Computed values

Formula	Symmetry	Method	Remark	Result
orthorhombic CoReSe4	Cmmm	LAK	-	calculated energy gap 0.00 eV
Mo3WTe8	Imm2	LDA	doubtful: it includes the strain energy of another functional's geometry	enthalpy of formation -0.18 eV/atom